Simulation summary

initially bare Mo(100), then modified (added Cl: 7.6 per nm²), recoil ejection of MoCl2 from the surface, kick along the outward normal to the group MoCl2 as a whole with ligands that it shared with its neighbours, which has 9 Mo-Mo and 2 Cl-Mo bonds to the surface and whose Mo lies 2.03 Å below the highest atom, 0.79 nm² cell at 0 K by r2SCAN => mean Mo-Mo anchoring bond length, pre-kick 2.96 Å, average Cl-Mo bond length to the surface before the kick 2.44 Å, mean molybdenum-chlorine bond length within the group before the kick 2.56 Å, summed Bader atomic charges of the moiety before the momentum kick -0.72 e, atoms-in-molecules (AIM) charge on the kicked Mo before the impulse 0.39 e, avg. Bader charge (bonded Mo neighbors, pre-kick) 0.17 e